First-principles data

With DFT-r2SCAN, we obtain for a Ni-on-Pd substitution (Ni_{Pd}) in cubic InCuPdHf (space group F-43m) (1-in-8 replacement) a substitution energy of 0.59 eV.
Calculations on a film, in (10-10) orientation, of BiMg5 (approximately 8 Å in thickness, {11-20}-oriented in the parent hexagonal frame, aluminum in place of the outermost magnesium) with DFT-HSE06 (remark: doubtful) yield a density of states within about 0.2 eV of the Fermi level of 0.258 states/eV per atom.
With r2SCAN+D3(BJ), we obtain for an atomically thin sheet of monoclinic HfSeTe (space group Cm) (1L) a mean distance to the nearest neighbour of 2.734 Å, a height between the outermost atoms of 3.709 Å, a lattice constant a of 3.877 Å and a lattice constant b of 33.51 Å.
With DFT-r2SCAN, we obtain for rhombohedral WTl3O3F3 (space group R3) a lattice constant a of 6.502 Å, a lattice constant c of 15.10 Å, a density of 8.126 g/cm³, a mean distance to the nearest neighbour of 2.170 Å and a mean distance from Tl to its 6 nearest neighbours of 2.818 Å.
With DFT-r2SCAN, we obtain for orthorhombic GeCSi6 (space group Cmm2) a density of states within about 0.4 eV of the Fermi level of 0.055 states/eV per atom.
Calculations on Ba2SiGe3 (space group Imm2) with SOGGA (remark: doubtful: the cell and its end members may not have kept one structure) yield an energy of mixing from BaSi2 and BaGe2 in the P6/mmm structure of 11.06 meV/atom.
With DFT-HSE06, we obtain for the (010) surface of orthorhombic Al5Zn2Sr (space group Immm) (14.6 Å thin film) (remark: doubtful: it includes the strain energy of another functional's geometry) a surface energy of 0.88 J/m2.
Calculations on the (001) surface of orthorhombic Y2GeAs (space group Cmcm) (7.9 Å thin film) with DFT-PBEsol yield a density of states within about 0.2 eV of the Fermi level of 0.599 states/eV per atom.